Calculated properties

Ru(dmbd)(CO)3 adsorbed on Ru/Si-terminated CsCl-type RuSi(110), dmbd: 2,3-dimethylbutadiene; optB88-vdW//rev-vdW-DF2 (remark: the same calculation in rev-vdW-DF2 missed its lab check on binding energies); harmonic ΔG_ads at 200 °C, 10 Pa 0.45 eV; harmonic ΔG_ads at 300 °C, 10 Pa 0.73 eV; harmonic ΔG_ads at 400 °C, 10 Pa 1.00 eV
SiH3Cl on (110)-oriented tetragonal MoSi2 with a mixed Mo/Si terminating layer; rev-vdW-DF2 (remark: this method missed its lab check on binding energies); harmonic ΔG_ads at 200 °C, 10 Pa -0.40 eV; harmonic ΔG_ads at 300 °C, 10 Pa -0.16 eV; harmonic ΔG_ads at 400 °C, 10 Pa 0.08 eV